DFT results

| Crystal | Case | Functional | Remark | Binding energy offset of the tin 3d5/2 photoemission peak from the substrate's own peak [eV] |
|---|---|---|---|---|
| hydroxylated rutile SnO2(110), 4.7 OH_t and 4.7 OH_b per nm² | surface Sn atom (bonded to 5 O, and to O of the adsorbate; 1.9 Å below the adsorbate-free surface's top heavy atom) beside the adsorbed product of the step OH* + EtOH → OEt* + H2O, coverage 0.78 per nm² | HSE06 ΔSCF on r2SCAN+rVV10 geometries | its lab check passed, but had no case like this; the product may have lower forms | 0.00 |